Computed values

[PBEsol+DMFT] Sn2TiTe2Se4 [C2/m], -2% biaxial strain in the (001) plane: largest lasting magnetic moment of any d shell in the paramagnetic regime = 0.100 μB, largest instantaneous d-shell magnetic moment = 1.453 μB, quasiparticle mass enhancement = 1.045
[HSE06] NbCs3O4 [Imm2, orthorhombic], +0.75% biaxial strain in the (001) plane: calculated minimum direct band gap = 4.759 eV, strain-induced change in total energy = 0.222 meV atom⁻¹, mean biaxial stress (tension positive) = 0.302 GPa
[r²SCAN] LiScZrCoCu2Al3 [Pm]: Debye temperature (elastic) = 393.6 K
[HSE06] Cs2HAuI6 [I4/mmm, tetragonal]: ΔEf = -0.82 eV atom⁻¹